Calculated properties

Within PBEsol + Boltzmann transport, L10 TiAl(111) with 8.1 O atoms per nm², deposited at random and annealed (average of 2 samples, 111 Å² surface supercell) (remark: the same calculation in r2SCAN missed its lab check on pure metals) is found to have a surface diffuseness 1 − p (0 = fully specular) of 0.846, a Δρ·d per surface, thick-film limit, averaged over current directions of 15.03 μΩ cm nm, a Δρ·d per surface, thick-film limit, I ∥ [1-10] of 11.46 μΩ cm nm and a Δρ·d per surface, thick-film limit, I ∥ [11-2] of 18.60 μΩ cm nm. Within RPBE//rev-vdW-DF2, the reaction NbH3Cp2(g) + 4 SiH2Cl2(g) → NbSi2(s) + 2 SiCl2(g) + 5 C2H2(g) + 7/2 H2(g) + 4 HCl(g) (remark: this method missed its lab check, putting depositions too far uphill) is found to have an electronic contribution to the reaction energy of 14.39 eV, a ΔG_rxn (200 °C, each gas at 1 bar) of 7.03 eV, a ΔG_rxn (300 °C, each gas at 1 bar) of 5.64 eV and a ΔG_rxn (400 °C, each gas at 1 bar) of 4.25 eV. Within r²SCAN-D4//ωB97X-D3(BJ), the post-reaction complex of the ligand exchange HfI₄ + Si₂H₆ → HfHI₃ + SiH₃SiH₂I in the gas phase (multiplicity: singlet) (remark: not checked against measurements) is found to have a relative enthalpy at 298 K (vs. separated reactants) of 79.3 kJ mol⁻¹. Within r2SCAN, a Si vacancy near the interface of pseudomorphic Si0.75Ge0.25 on Si(001) (2.0 Å into the Si from interface 1, at a site bonded to 4 Si) (remark: one site in one model; a nearby site is lower; a lower state of another sort isn't counted; the same calculation in HSE06 missed its lab check) is found to have an effective correlation energy U_eff at charge state +1 of 0.08 eV, an effective correlation energy U_eff at charge state 0 of 0.46 eV and an effective correlation energy U_eff at charge state -1 of 0.13 eV. Within HSE06, a self-trapped-hole peroxide center with net charge +2 in amorphous In-Ga mixed oxide ([In]:[Ga] = 3:1) (in a few-Å radius around an O site at the VB edge (original nearest neighbors Ga 1.81 Å, In 2.08 Å, In 2.09 Å), EF at the CB edge, perfect film as reference) (remark: a learned potential made the glass; not checked against measurements, and a related check on crystals missed; one site in one model) is found to have a ΔEf (charge +2) of 2.58 eV. Within DLPNO-CCSD(T)/CBS//B3LYP-D4 plus ωB97M-V/SMD solvation, the aqueous cleavage of the Si-O bond of Si(OH)F2-OSiH3 (a cluster model of SiO2) by NH2O⁻ (3 further explicit waters, etchant at 1 mol/L, associative path) (remark: this method missed its lab check) is found to have a complexation free energy at 25 °C (reactant complex minus separated reactants) of -43.0 kJ mol⁻¹, a Gibbs energy change at 25 °C on going from the separated reactants to transition state 1 (Si-O formation accompanied by 2 H transfers) of 11.3 kJ mol⁻¹, a Gibbs energy change from the separated reactants to the first intermediate (adduct) at 25 °C of -59.7 kJ mol⁻¹, a G_rel(TS2) at 25 °C (Si–O bond making, isolated reactants = 0) of -9.8 kJ mol⁻¹, a relative free energy at 25 °C of the adduct formed as the second intermediate, with the sum of the isolated reactants set to zero of -21.0 kJ mol⁻¹ and a TS3 free energy vs. free reactants (Si-O bond rupture, 25 °C) of 17.5 kJ mol⁻¹. gaseous Al(NHSi(OSiH3)3)(CH3)2 was studied in ωB97X-D3(BJ), where its permanent electric dipole moment (μ) equals 1.45 D. Within r2SCAN, Sc,Ta-codoped polar orthorhombic HfO₂ (Pca2₁) with 3.12% Sc and 3.12% Ta on the cation sites (at zero stress, one Hf₃₀ScTaO₆₄ SQS realization, spatially uniform switching, roles of polar and spacer layers exchanged) (remark: the same calculation in r2SCAN+rVV10 missed its lab check; real films switch at far lower fields) is found to have an intrinsic coercive field for forward switching, from the steepest slope of the energy path of 19.1 MV/cm and an intrinsic Ec from the steepest slope of the path (backward) of 19.5 MV/cm. Within r²SCAN+rVV10, the etch step *ZrF5 + *O + HF(g) + HF(g) → *ZrF5-F + *O-H + HF(g) (HF splitting its H-F bond over ZrF5 and O, with a second HF as the proton's relay) on fluorinated monoclinic ZrO2(-111), with 18.0 F per nm² (simulation cell of 1.33 nm²) (remark: not checked against measurements; a higher saddle may lie on the way; other bonds change too; the barrier may be largely the molecule's release from another site; the saddle covers only a later part of the step; the surface is metastable, as it has a lower form) is found to have an E(TS) − E(adsorbed reactants) of 1.83 eV and an ETS (relative to separated reactants) of 0.25 eV. CH₃CH(CH₃)NCCHNC(CH)CH₃ on Al/Co-terminated CoAl(110) was studied in rev-vdW-DF2 (remark: the program warned about an electronic state), where its q_Bader(ads) equals -2.22 e, its adsorbate-induced work function change, one adsorbate per 1.6 nm² equals -0.84 eV and its ω_max of the adsorbate (harmonic) equals 3071 1/cm. Within RPBE//r²SCAN+rVV10, the etch step (*Si)GeHF2 → *SiH + GeF2(g) (GeF2 leaving) on Si(111), with one H on each top Si atom (1.15 nm² cell) (remark: r2SCAN+rVV10 missed its lab check on desorption) is found to have a reaction energy including product desorption of 0.07 eV and an E_des(product) of -0.13 eV. the gas-phase abstraction Ru(EtCp)2 + H → Ru(cyclo[C(CHCH3)CHCHCHCH])(EtCp) + H2 was studied in PW6B95-D3(BJ)//ωB97X-D3(BJ) (remark: the same calculation in ωB97M-V missed its lab check on transition metals' reaction enthalpies), where its ΔHr(T = 298 K) equals -62.3 kJ mol⁻¹. non-resonant production of the In⁺/H⁻ ion pair by electron impact on gaseous InH was studied in B2GP-PLYP-D3(BJ)//ωB97X-D3(BJ) (remark: not checked against measurements), where its 0 K thermochemical limit for the reaction equals 7.59 eV. the fourth transition state in the aqueous cleavage of the Si-O bond of Si(OSiH3)2(OCH3)-OSiH3 (a cluster model of SiO2) by water (helped by H3PO4) (3 further explicit waters, etchant at 1 mol/L, associative path; at this point: Si-O breaks and 3 H transfers) was studied in ωB97M-V/SMD//B3LYP-D4, where its Wiberg bond index of the Si–O bond to the leaving group equals 0.25, its charge of the central Si in Knizia's intrinsic atomic orbital scheme equals 1.88 e and its IAO charge on the leaving O equals -0.86 e. a Pca2_1 Hf₀.₅Zr₀.₅O₂(111) ferroelectric capacitor with V(111) electrodes under short-circuit boundary conditions (single-domain ordered-alloy slab with 6 cation planes, bcc vanadium strained to fit it, atomically abrupt interfaces, polarization measured from the cubic fluorite structure) was studied in RPBE on r²SCAN+rVV10 geometries (remark: the same calculation in r2SCAN+rVV10 missed its lab check; an electrode reconstructed; includes any change in the interface's bonding), where its ferroelectric modulation of the electron barrier height (polarisation away from minus towards the electrode) equals -0.18 eV. An F atom (in F5W; bonded to W; F-W 1.85 Å) of the adsorbed product of the step O-H* + WF6 → O-WF5* + HF on hydroxylated monoclinic HfO₂ (-111) facet with 2.3 terminal OH and 2.3 μ-OH groups per nm² (at a coverage of 0.76/nm²) was studied in HSE06 ΔSCF on r²SCAN+rVV10 geometries (remark: its lab check passed, but had no case like this; the product may have lower forms), where its F 1s core-electron binding energy (CEBE) from the adsorbate-free substrate's vacuum level on a scale anchored to one measured line equals 689.84 eV.